DFT results

Y3AlSe2, (001) slab, ca. 13 Å thick, in the ordered crystal's own setting, outermost Y sites occupied by Lu by LDA → work function 3.38 eV
ZrTiSe3Te (Pm), point defect Sb_Te (next to 2 Ti and 1 Zr), 1 in every 4 substituted by HSE06+D3(BJ) → density of states within about 0.4 eV of the Fermi level 0.207 states/eV per atom
scheelite yttrium lithium fluoride, (001)-oriented surface, 13.3 Å thick film by GGA-PBEsol → electron affinity 1.68 eV
LaScAl2 (Fm-3m), point defect Sc_La^{0}, supercell of 64 atoms by r2SCAN+SOC → density of states within about 0.4 eV of the Fermi level 0.470 states/eV per atom